According to ωB97X-D3(BJ), the TS of the ligand exchange CrO2Cl2(g) + AlH3(g) → CrH(O)2Cl(g) + AlH2Cl(g) (singlet path) has a magnitude of the imaginary frequency of 113 cm-1 and a total Hirshfeld charge on the first reactant's atoms of 0.18 e.
At the r2SCAN level, an O atom (bonded to 4 In at 2.09 to 2.25 Å) in amorphous In-Ga-Zn oxide (In:Ga:Zn = 5:1:3) (defect-free, quenched sample 1) (remark: such values missed their lab check; a learned potential made the glass) shows a quadrupole coupling C_Q of ¹⁷O of -1.89 MHz and a field-gradient asymmetry η of 0.21.
At the HSE06 on r²SCAN geometries level, a Zn atom (bonded to 4 O; 2.45 Å from the defect) at interstitial H (charge +1; as a hydroxyl; nearest metals Zn at 2.5 Å, In at 2.7 Å, Ga at 3.2 Å, Ga at 3.4 Å and Zn at 3.5 Å) in low-density a-InGaZnO4 (ρ = 5.24 g/cm³) (remark: such values missed their lab check; a learned potential made the glass) shows a quadrupole coupling C_Q of ⁶⁷Zn of 20.8 MHz.
According to RPBE on r²SCAN+rVV10 geometries, single Ag atom on suspended monolayer h-BN with a six-atom nanopore (one ring missing) (remark: the same calculation in r2SCAN+rVV10 missed its lab check) has a binding energy (at its deepest site, against the free atom, positive if bound) of 2.50 eV and an energy relative to an adatom on the pristine sheet (at its deepest site) of -2.72 eV.